When ScNiGe (010) (space group Pnma, orthorhombic) (slab thickness = 6.1 Å) is calculated with GGA-PBEsol, the electronic DOS in a window of about ±0.2 eV centered on the Fermi energy is 0.624 states/eV per atom.